Formula & Symmetry & Method & Result \\
\hline
Rb2KNF6 & Fm-3m & r2SCAN+rVV10 & hole mass (harmonic mean over directions) 1.960 m_e \\
Cs3Fe2NiF9 & C2 & PBE+U & lattice constant a 11.03 Å; lattice constant b 6.323 Å; lattice constant c 8.518 Å; β of the conventional cell 116.1 ° \\